Crystal	Symmetry	Case	Functional	Remark	Result
Al₂SiO₅ with an amorphous structure	-	one H2O molecule, most favorable site in one cell, center to nearest glass atom 2.35 Å before insertion, shortest contact after insertion 1.55 Å for H–O	PBE0-D3(BJ) on r²SCAN+rVV10 geometries	not checked against measurements; a learned potential made the glass; for the intact gas, which may also react with the glass	incorporation energy relative to the isolated gas species (negative if bound) -1.10 eV
CH₂CH* decomposition to CH₂* + CH* on an Al-terminated γ-TiAl(110) slab	-	-	optB88-vdW//rev-vdW-DF2	not checked against measurements	reaction energy E_rxn, non-interacting separate adsorbates -0.71 eV
vapor-phase ligand metathesis of B(CH₃)₃ with Si₂H₆ giving BH(CH₃)₂ and CH₃SiH₂SiH₃	-	-	ωB97M-V//ωB97X-D3(BJ)	not checked against measurements	activation enthalpy at 298 K relative to the separated reactants on the singlet surface 109.5 kJ mol⁻¹
first transition state in the aqueous cleavage of the Si-C bond of Si(OH)3-CH3 (a cluster model of a low-k organosilicate) by F⁻	-	3 further explicit waters, etchant at 1 mol/L, associative path; at this point: Si-F forms	ωB97M-V/SMD//B3LYP-D4	-	Wiberg index of the scissile Si–C bond to the leaving group 0.78; IAO atomic charge at the Si centre 1.82 e; q_IAO(leaving C) -0.93 e; Si-F WBO (bond being formed) 0.22
amorphous Si2N2O	-	reaction Si-N + HBr → Si-Br + H-N of one molecule with one Si-N bond, at one 1.87 Å bond picked for a low product, with the attacked Si bonded to 1 O and 3 N, and the leaving N to 3 Si at angles of 89° and 153° to the bond	r²SCAN+rVV10	a learned potential made the glass	ZPE(pre-reaction complex) − ZPE(free molecule) − ZPE(empty glass) 0.08 eV; ZPE of the transition state minus that of the free gas and the empty glass -0.01 eV; zero-point contribution to the energy of reaction (referenced to the isolated molecule and pristine glass) 0.19 eV
a-Si₃N₄ slab terminated by NH₂ (4.3 nm⁻²) and NH (4.3 nm⁻²)	-	reaction [C5H9O2]* + MoCl5 → Cl* + [C5H9O2]MoCl4 at a full inhibitor layer of pivalic acid (bound by tBuCOOH + NH2* → C5H9O2* + NH3; 3.4 per nm²), A = 1.16 nm², P = 10 Pa	transition-state theory on HSE06-D3(BJ)//r²SCAN+rVV10	not checked against measurements; from a constrained structure, not a true saddle; its edge-sharing tetrahedra may be unusually reactive; its electronic state is in doubt; one patch of a glass that a learned potential made; the final products' energy is unknown; the slab has a lower form; with estimated vibrations	log10 of the net turnover frequency in s⁻¹ at 250 °C, neglecting competing reactions -51.8; log10 of the net turnover frequency in s⁻¹ at 400 °C, neglecting competing reactions -40.8; log10 of the net turnover frequency in s⁻¹ at 550 °C, neglecting competing reactions -33.7
SiO₂	P3₁21, trigonal	α-quartz structure, (11-20)[0001] shear, all other stress components relaxed	r2SCAN meta-GGA	the indices depend on the axes' setting, which may be turned 180° about c from the usual one	shear stress (true) at 1.4% applied shear strain 0.75 GPa; shear stress (true) at 3.5% applied shear strain 1.78 GPa; shear stress (true) at 7% applied shear strain 3.32 GPa; shear stress (true) at 8.8% applied shear strain 4.05 GPa; shear stress (true) at 9.6% applied shear strain 4.26 GPa; shear stress (true) at 10.1% applied shear strain 4.20 GPa
gas-phase reaction WOF4(OMe2) → WOF4 + Me2O	-	-	a collision-limit estimate on ωB97M(2)//PBE0-D3(BJ)	not checked against measurements	upper limit of log10 k∞ (k∞ in s⁻¹) at 200 °C 7.6; upper limit of log10 k∞ (k∞ in s⁻¹) at 300 °C 9.4; upper limit of log10 k∞ (k∞ in s⁻¹) at 400 °C 10.6
a-InGaO (In:Ga = 3:1)	-	O atom (neighbours Ga at 1.82 Å (which has 4 O), In at 2.08 Å (5 O), In at 2.13 Å (5 O)), pristine structure from quench run 3, 1 eV line broadening, absolute energy scale set by the measured peak of ZnO	LAK with a full core hole on r²SCAN geometries	not checked against measurements; a learned potential made the glass	σ_peak (O K-edge absorption, 1st of 2 peaks) 0.91 Mb; σ_abs at O K-edge peak 2 of 2 0.72 Mb
zincblende BP	F-43m, cubic	Hf_B, defect charge +1, Hf in a relaxed off-site position, scattering by free carriers excluded, 1e20 defects per cm³	r²SCAN + T-matrix and Boltzmann transport	this method missed its lab check on dopants that give free carriers	average phonon-defect scattering rate at 1.5 THz 1.8 ns⁻¹; average phonon-defect scattering rate at 2 THz 10 ns⁻¹; average phonon-defect scattering rate at 3 THz 520 ns⁻¹; average phonon-defect scattering rate at 4 THz 170 ns⁻¹; average phonon-defect scattering rate at 6 THz 110 ns⁻¹; average phonon-defect scattering rate at 8 THz 170 ns⁻¹
wurtzite GaN with Gd on 16.7% of the cation sites	-	(0001) film at +1% biaxial strain, one quasi-random Ga40Gd8N48 cell	DFT (PBEsol)	not checked against measurements	stiffened longitudinal acoustic velocity along c 6.48 km s⁻¹
aqueous cleavage of the Si-O bond of Si(CH3)3-OSiH3 (a cluster model of a low-k organosilicate) by HF with acetic acid	-	3 extra explicit H2O, [preassociated etchant] = 1 M, direct route, no adduct	LC-ωPBE-D3(BJ)/SMD//B3LYP-D4	this method missed its lab check	ΔG‡ at 25 °C (maximum rise in G from the reactants or any prior minimum) 94.5 kJ mol⁻¹; log10(k_Eyring/s⁻¹) per bond at 25 °C with 1 mol/L pre-associated etchant -3.8
Co	Fm-3m, cubic	freestanding 1.21 nm (100) film, number of atomic layers N = 7	DFT (PBEsol)	-	maximum atomic magnetic moment 1.81 μB; minimum local magnetic moment (negative if antiparallel to the largest) 1.58 μB; net magnetic moment per 7-atom cell (sum of atomic moments) 11.62 μB
two-atom system of uncharged Ga and Pb in free space	-	lowest state identified, spin-unrestricted SCF	scalar-relativistic r²SCAN	-	net number of unpaired spins at a separation of 1.5 Å 1; net number of unpaired spins at a separation of 1.6 Å 1; net number of unpaired spins at a separation of 1.8 Å 1; net number of unpaired spins at a separation of 2 Å 1; net number of unpaired spins at a separation of 2.2 Å 3; net number of unpaired spins at a separation of 2.4 Å 3
Si-terminated TiSi(210) (lattice constants b < c < a) with adsorbed SiH₃SiH	-	-	RPBE//rev-vdW-DF2	the same calculation in rev-vdW-DF2 missed its lab check	E_form using SiH₄ gas and H₂ gas as references -0.36 eV
N_O defect in a-In-Ga-O (In/Ga = 1/1)	-	site: O, original bonds: O–In 2.05 Å, O–In 2.06 Å, O–In 2.09 Å	r2SCAN meta-GGA	a learned potential made the glass; not checked against measurements, and a related check on crystals missed; one site in one model	(+/-) CTL above the VBM 1.26 eV